Within HSE06, the calcium-tungsten pair (Ca_Hf–W_Hf) in monoclinic HfO2 (charge -1, spin 1/2, about C1 symmetry, nucleus: O with 1 W at 1.90 Å, 1 Hf at 2.07 Å and 1 Ca at 2.38 Å, 1.9 Å from the atom with the most spin) is found to have an a_iso(¹⁷O) of 0.56 MHz, a ¹⁷O anisotropic HFCC A_aniso (A∥ = A_iso + 2A_aniso) of -9.60 MHz, a spin-up minus spin-down electron count in the atom's Voronoi cell of 0.057 electrons and a p-orbital spin population in the atom's PAW sphere of 0.027 electrons.